| crystal | symmetry | system | method | remark | result |
|---|---|---|---|---|---|
| theta-Al2O3 | - | Hf_Al-Hf_Al associate, charge +1, spin 1/2, on the Al site with 6 O at a mean 1.93 Å and the Al site with 6 O at a mean 1.93 Å, about Cs symmetry, nucleus: Al with 6 O at 1.83 to 2.05 Å, 3.15 Å from the atom with the most spin | HSE06 | the isotropic part lacks core polarization | isotropic ²⁷Al hyperfine coupling a 8.15 MHz; axial ²⁷Al hyperfine coupling b (A∥ = a + 2b) 0.49 MHz |
| bare α-quartz SiO2(0001) with a siloxane-bridged termination | - | band of the rock of CH3 bonded to Si (the highest in wavenumber of 3 such; 3 modes per cell) at the reacting site after the step SiMe3(NMe2) → SiMe3* + NMe2*, 1.4 nm² supercell | PBEsol | not checked against measurements; the product may have lower forms; rough, from few k-points | infrared intensity (per cell, summed over both in-plane directions) 360 km/mol |
| amorphous In-Ga oxide (In:Ga = 1:2) | - | Ga atom (bonded to 5 O; 2.08 Å from the defect) at an O vacancy (charge 0; the missing O was bonded to 2 In and 2 Ga; nearest metals In at 1.8 Å, Ga at 2.1 Å, Ga at 2.1 Å, In at 2.6 Å and Ga at 3.3 Å) | LAK on r²SCAN geometries | such values missed their lab check; a learned potential made the glass | quadrupole coupling C_Q of ⁷¹Ga 30.4 MHz |
| Ga-Zn-O in the amorphous phase (Ga:Zn at. ratio 1:1) | - | O atom (bonded to 3 Ga; 2.89 Å from the defect) at an O vacancy holding two H (charge +2; as one H on metal and a hydroxyl; the missing O was bonded to 2 Ga and 1 Zn; nearest metals Zn at 1.7 Å, Ga at 1.8 Å, Ga at 3.0 Å, Ga at 3.1 Å and Ga at 3.6 Å) | r²SCAN | not checked against measurements; a learned potential made the glass; includes a lasting rearrangement of the glass; without the cell's charged background, about 0.2 eV higher per unit of positive charge; with the core hole its sign may differ | initial-state O 1s binding-energy shift (relative to its element's mean in the defect-free film) 0.53 eV; initial-state O 1s binding-energy shift (relative to the same atom without the defect) 0.17 eV |
| the reaction Si2H6* → 2 SiH3* on Ni-terminated δ-Ni2Si(100) (axes b < a < c) precovered with 13.4 Si per nm² | - | 1.05 nm² cell | harmonic transition-state theory on RPBE//rev-vdW-DF2 | the reactant is unbound in this method, so this means little | log10 of the forward rate constant in s⁻¹ (200 °C) -0.3; log10 of the forward rate constant in s⁻¹ (300 °C) 1.8; log10 of the forward rate constant in s⁻¹ (400 °C) 3.4 |
| otherwise hydrogen-covered germanium (110) surface | - | reaction SiCl3* + H* → SiCl2* + HCl(g) (elimination from an adsorbed fragment; the group's Cl leaves with the other site's H) at two bonded surface atoms (Ge-SiCl3 and Ge-H), surface cell area 1.36 nm² | RPBE//r²SCAN+rVV10 | not checked against measurements; a state with two lone dangling bonds may have a lower, spin-polarized form; other bonds change too | reverse barrier (from the adsorbed products) 0.54 eV |
| added Ga atom in a-LaAlO3 | - | +3 charge state, average over supercells | r²SCAN+rVV10 on r²SCAN geometries | not checked against measurements; a learned potential made the glass; a lower path may be missing; the glass settles at the lowest site, which raises the barrier | barrier to migrate 10 Å from its lowest site 3.40 eV |
| GaP (F-43m) with Si on 6.25% of the Ga sites (1.5×10²¹ cm⁻³) | - | periodic array of neutral dopants, at the undoped r2SCAN lattice, no spin-orbit coupling | HSE06 on r²SCAN geometries | not checked against measurements | shift of the valence band edge on doping (aligned at the host's cores) -0.108 eV; spectral weight kept by the valence band edge 97 %; share of the valence band edge on Si 0.7 %; shift of the conduction band edge on doping (aligned at the host's cores) -0.191 eV; spectral weight kept by the conduction band edge 95 %; share of the conduction band edge on Si 5.8 % |
| wurtzite AlN | - | Zr_Al-Sc_Al associate, charge +1, atom: Zr with 4 N at 2.03 to 2.06 Å, part of the defect | HSE06 ΔSCF on r²SCAN geometries | such values missed their lab check, which had only other elements | core-level Zr 3d binding-energy shift (relative to Zr on Al's site at charge +1) -0.08 eV |
| β-Si3N4 | - | Hf_Si-C_Si associate, charge -3, spin 1/2, about C1 symmetry, nucleus: C with 2 N at 1.38 to 1.42 Å and 1 Si at 1.93 Å, part of the defect and with the most spin | r²SCAN on HSE06 geometries | in a test radical the isotropic part was over 25% off the all-electron value | isotropic ¹³C hyperfine coupling a 123 MHz; axial ¹³C hyperfine coupling b (A∥ = a + 2b) 58.6 MHz |
| zincblende InP | - | point defect As_In, charge state +1, total spin 1/2, approximate point group Td (-43m) | r²SCAN on HSE06 geometries | - | net spin on all the As atoms 0.06 electrons; net spin on all the In atoms 0.08 electrons; net spin on all the P atoms 0.86 electrons |
| Ru(CO)3 adsorbed on Ru(0001) precovered with 7.9 O per nm² | - | 1.02 nm² cell | r²SCAN+rVV10//rev-vdW-DF2 | the same calculation in rev-vdW-DF2 missed its lab check on clean surfaces; a ligand is bound by another atom than usual | change in adsorption energy from the clean surface (positive if weaker) 1.61 eV |
| hexagonal MoS2 (2H, P63/mmc) with 6.25% F occupancy of the S site (2.3×10²¹ F atoms/cm³) | - | 3D bulk layered phase, charge-neutral ordered dopants, undoped r2SCAN+rVV10 cell, dopant site with only a mirror plane (m), no spin-orbit | HSE06 on r²SCAN+rVV10 geometries | not checked against measurements; another form is close in energy, and other methods may prefer it | shift of the valence band edge on doping (aligned at the host's cores) -0.054 eV; spectral weight kept by the valence band edge 95 %; share of the valence band edge on F 0.5 %; spin splitting of the valence band edge (minority minus majority) 0.049 eV; shift of the conduction band edge on doping (aligned at the host's cores) 0.012 eV; spectral weight kept by the conduction band edge 86 % |
| B segregated to the Σ17 (530)[001] symmetrical tilt grain boundary in body-centered cubic W | - | interstitial, 1.14 solute atoms/nm² | PBEsol + Landauer transport | the same calculation in r2SCAN missed its lab check on pure metals' clean boundaries; may not be converged | specific resistance added to the clean boundary's -0.12 fΩ m²; specific resistance 1.28 fΩ m²; mean electron reflection probability 54.1 %; Landauer conductance per area 0.4238 ×10¹⁵ S/m² |
| Si2H6 adsorbed on Si-terminated MnP-type RhSi(011) (axes b < a < c) precovered with 4.4 CH2CHCH2 per nm² | - | 1.58 nm² surface supercell | rev-vdW-DF2 | this method missed its lab check on clean surfaces; an adsorbed state may be short-lived | adsorption energy (negative if bound) -0.36 eV |
| LiF | Fm-3m | under uniaxial tension along [110], all other stress components relaxed | r²SCAN | - | distance between the Li-F neighbours that the load stretches most (at 12.5% tensile strain) 2.123 Å |